DFT results

With HSE06, we obtain for Y2CoMnO6 [Cm] a calculated minimum direct energy gap of 2.57 eV, a ρ_calc of 5.15 g/cm3 and a formation energy ΔEcp relative to the most competing phases of 53 meV per atom.
Calculations on HfBa2O4 [I4/mmm, #139] with HSE06 yield a calculated minimum direct energy gap of 5.07 eV, a bandgap calculated with spin–orbit coupling (SOC) of 4.85 eV, a ρ_calc of 7.36 g/cm3 and a formation energy ΔEcp relative to the most competing phases of -11 meV per atom.
Calculations on Ti3GaNdPb2SrO12 [P1, #1] with HSE06 (remark: 4f levels left out) yield a calculated minimum direct energy gap of 3.11 eV and a bandgap calculated with spin–orbit coupling (SOC) of 3.09 eV.
Calculations on Ba4GeTe2 [I-42d, #122] with HSE06 yield a calculated minimum direct energy gap of 1.01 eV and a bandgap calculated with spin–orbit coupling (SOC) of 0.95 eV.
With HSE06, we obtain for BiAlF6 [R-3] a calculated minimum direct energy gap of 7.07 eV.
Calculations on InBa2SbTe2 [Pnma, #62] with HSE06 yield a calculated minimum direct energy gap of 0.91 eV, a ρ_calc of 5.56 g/cm3 and a formation energy ΔEcp relative to the most competing phases of 120 meV per atom.
Calculations on Si7C7F [P-3m1, #164] with HSE06 yield a calculated minimum direct energy gap of 3.79 eV.
Calculations on Ti3MgO6 [R3, #146] with HSE06 yield a calculated minimum direct energy gap of 0.61 eV.